Simulation summary

Compound, Symmetry, Method, Bulk modulus [GPa]
Cd₄Hg₂S₃Te₃, No. 8, PBEsol, 48